crystal  case  method  remark  result
low-density amorphous InGaZnO4 (5.24 g/cm³)  metal with a share of the trapped electrons at interstitial H (charge -1; with two electrons trapped on metals)  r²SCAN  such values missed their lab check, which had only other elements; a learned potential made the glass; some sites may ionize in a larger cell; some sites aren't minima in HSE06; most sites include a lasting rearrangement of the glass; most sites are probably less stable than at charge +1  size of the quadrupole coupling C_Q of ¹¹⁵In (mean over 35 sites where that is In) 305 MHz; size of the quadrupole coupling C_Q of ¹¹⁵In (lowest of 35 sites where that is In) 111 MHz; size of the quadrupole coupling C_Q of ¹¹⁵In (highest of 35 sites where that is In) 479 MHz; scatter (1σ) of the size of the quadrupole coupling C_Q of ¹¹⁵In (over 35 sites where that is In) 89 MHz; size of the quadrupole coupling C_Q of ¹¹⁵In (mean over the 20 sites where it's bonded to 3 O) 323 MHz; size of the quadrupole coupling C_Q of ¹¹⁵In (mean over the 13 sites where it's bonded to 4 O) 278 MHz
amorphous In-Ga-Zn oxide (In:Ga:Zn = 4:1:1)  nearest metal to an H on metal at an O vacancy holding one H (charge +1)  r²SCAN  such values missed their lab check, which had only other elements; a learned potential made the glass; some sites include a lasting rearrangement of the glass  size of the quadrupole coupling C_Q of ¹¹⁵In (mean over 8 sites where that is In) 238 MHz; size of the quadrupole coupling C_Q of ¹¹⁵In (lowest of 8 sites where that is In) 66 MHz; size of the quadrupole coupling C_Q of ¹¹⁵In (highest of 8 sites where that is In) 388 MHz; scatter (1σ) of the size of the quadrupole coupling C_Q of ¹¹⁵In (over 8 sites where that is In) 109 MHz; size of the quadrupole coupling C_Q of ¹¹⁵In (mean over the 5 sites where it's bonded to 4 O and 1 H) 288 MHz; size of the quadrupole coupling C_Q of ¹¹⁵In (mean over the 3 sites where it's bonded to 5 O and 1 H) 155 MHz